Simulation summary

| Crystal | Symmetry | System | Method | Remark | Result |
|---|---|---|---|---|---|
| Fe2Pt2Ni5 | C2/m | (001) facet, film 12.5 angstroms in thickness | MACE-MPA-0 (machine-learned potential) | - | specific surface energy 1.71 J/m² |
| Zr2Ta3Si4 | P21/c | (010) facet, film 10.2 angstroms in thickness | vdW-DF3-opt1 | - | work function 3.87 eV |
| Zn5S2SeTe2 | R3m | neutral S vacancy (site 2 of 2), 40-atom cell, from the pure elements | r2SCAN+SOC | doubtful: it includes the strain energy of another functional's geometry | ΔEf 4.08 eV |
| Ca2PtP | Amm2 | (010) facet, film 4.3 angstroms in thickness | LDA | doubtful: it includes the strain energy of another functional's geometry | specific surface energy 1.06 J/m² |
| Hf3VS8 | P2/m | neutral Hf vacancy (site 3 of 3), 24-atom cell, from the pure elements | rVV10 | - | ΔEf 7.14 eV |
| Y2ZnGeN4 | Pm | C-on-N substitution (next to 2 Ge), 1 out of 16 | LDA | doubtful: it includes the strain energy of another functional's geometry | substitution energy 3.55 eV |
| MoRu2Ni2 | I4mm | (110) surface, 3.7 Å film | HISS | - | work function 4.70 eV |
| KFeFCl2 | P4/mmm | O-on-F substitution, 1 out of 6 | PBEsol | doubtful | net spin magnetic moment per cell 0.000 Bohr magnetons; largest single-site spin moment (m_max) 3.303 Bohr magnetons |
| Ba8Pt3S | R-3m | Sr substituting for Ba (next to 2 Pt and 1 S), 3.12% Sr | HSEsol | - | DOS within ~0.4 eV of EF 0.591 states/eV per atom |
| BaCuBi | I41md | - | PBEsol | - | DOS within ~0.2 eV of EF 0.124 states/eV per atom |
| ordered Hg0.5Zn0.5S0.25Te0.75 | Cm | (010) facet, film 8.7 angstroms in thickness | r2SCAN+D4 | - | specific surface energy 0.26 J/m² |
| Ag2Cu3Al8 | Cmmm | neutral vacant Al site (11-fold site), 26-atom supercell | r2SCAN+rVV10 | - | DOS within ~0.4 eV of EF 0.257 states/eV per atom |
| SrCo3B2 | P6/mmm | neutral vacant Sr site, 36-atom supercell | PBEsol+DMFT | - | maximum dynamically screened moment of a d shell in the paramagnetic state 0.195 Bohr magnetons; max. d-shell μ_inst 1.388 Bohr magnetons |
| LiAuC2 | P-6m2 | (11-20) surface, 9.4 Å film | HISS+SOC | - | calculated direct band gap 2.345 eV |
| Rb2Te5 | C2/m | - | sX-LDA | - | calculated direct band gap 1.003 eV |
| C40 TaSi2 | - | La-on-Ta substitution, 1 out of 18 | HSE06 | - | DOS within ~0.4 eV of EF 0.240 states/eV per atom |
| V5Au | Cmmm | (100) facet, film 6.5 angstroms in thickness | HSE06 | doubtful: it includes the strain energy of another functional's geometry | specific surface energy 2.67 J/m² |
| Hg3SSe2 | Cc | Zn-on-Hg substitution (site 3 of 3), 1 out of 18 | PET-OMat-S (machine-learned potential) | - | substitution energy -1.02 eV |
| SrMg4La | F-43m | neutral Mg self-interstitial, 24-atom supercell | r2SCAN | - | DOS within ~0.4 eV of EF 0.725 states/eV per atom |
| dittmarite-type KH2CoPO5 | - | neutral P-on-Co antisite, 40-atom supercell | HSE06 | doubtful | calculated largest energy gap near the Fermi level 1.299 eV |
| HfZrMo | - | (100)-oriented film, thickness: approx. 8 Å | PBEsol | - | work function 3.43 eV |
| PtPdZn4 | C2/m | (100) facet, film 12.2 angstroms in thickness | N12 | doubtful: it includes the strain energy of another functional's geometry | specific surface energy 1.07 J/m² |
| HfTiN2Se | C2/m | - | r2SCAN+SOC | doubtful: it includes the strain energy of another functional's geometry | formation energy -1.67 eV/atom |
| L12 Ni3Ge | Pm-3m | - | r2SCAN+SOC | - | DOS within ~0.4 eV of EF 0.647 states/eV per atom |
| AgCuGa | P-6m2 | Ge-on-Ga substitution, 1 out of 12 | HSE06 | - | DOS within ~0.4 eV of EF 0.244 states/eV per atom |
| BaPd2Al | Pmmn | (100) facet, film 8.6 angstroms in thickness | r2SCAN | - | DOS within ~0.2 eV of EF 0.440 states/eV per atom |
| BaMnP2S8 | P-3 | (10-10) facet, film 10.0 angstroms in thickness | PBEsol+DMFT | - | calculated bandgap energy 0.00 eV |
| CaRh2GaSi | I4mm | - | r2SCAN+D3(BJ) | - | DOS within ~0.4 eV of EF 0.376 states/eV per atom |
| MoCoGa | I4mm | (110) facet, film 13.7 angstroms in thickness | PBEsol | - | calculated bandgap energy 0.00 eV |
| pyrochlore Ca2Nb2O7 | - | Cr-on-Nb substitution, 1 out of 8 | r2SCAN+rVV10 | - | net spin magnetic moment per cell 1 Bohr magnetons; largest single-site spin moment (m_max) 1.356 Bohr magnetons |
| Cd3S2Te | Fdd2 | (010) facet, film 6.4 angstroms in thickness | HSE06 | - | calculated direct band gap 2.590 eV |
| ordered MnAl0.5Ga2.5 | C222 | - | r2SCAN | - | Poisson's ratio (Voigt–Reuss–Hill average) 0.295; polycrystalline P-wave velocity 4.179 km s⁻¹; polycrystalline shear wave velocity 2.254 km s⁻¹; elastic Debye temperature θD 302.5 K |